Calculated properties

Compound; Symmetry; Theory; Remark; Result
trigonal Zr5Te6(10-11) deposited on cubic NdSe(100); -; r2SCAN+rVV10; -; "work of separation 0.656 J/m2; closest atomic contact across the interface 2.84 Å; Φ(film) − Φ(substrate) 1.61 eV"
MgSnP2; I-42d; an estimate of the branch point (r2SCAN); -; branch-point energy relative to the valence band maximum 0.70 eV
P-3m1 CaMg2Bi2(0001) on F-43m GaAs(110), fit 3; -; r2SCAN+rVV10; -; "work of separation 0.749 J/m2; closest atomic contact across the interface 2.55 Å; interface dipole potential -1.28 eV"
V3Nb/a-ZrO2 stack; -; DFT (r2SCAN); "a learned potential made the glass; this method failed a lab check: effective work function on HfO₂"; effective work function (EWF) 3.79 eV